Calculations on CoFeLu2C2 (Pmmm) ((100) plane strained biaxially by +1.2%) with PBEsol yield a magnetic moment of 0.26 Bohr magnetons per atom.

Calculations on a nanosheet of FeScCl6 with PBEsol yield a magnetic moment of 0.62 Bohr magnetons per atom.

With LDA, we obtain for CuBa2TeO6 (I4/m) (keeping the Sr2CuTeO6 lattice) a magnetic moment of 0.06 Bohr magnetons per atom.

With PBE, we obtain for WVO5 (Pmn21) a magnetic moment of 0.13 Bohr magnetons per atom.

With PBE, we obtain for Bi7CdNi11Li2 (Pm) a magnetic moment of 0.00 Bohr magnetons per atom.

Calculations on Heusler Ni2MnGe with PBEsol yield a magnetic moment of 0.95 Bohr magnetons per atom.

Calculations on VW3S5Se3 (P3m1) with PBEsol yield a magnetic moment of 0.06 Bohr magnetons per atom.

Calculations on a nanosheet of Bi2FeSe4 (ε_biax = +1.5% in plane) with MS2 yield a magnetic moment of 0.57 Bohr magnetons per atom.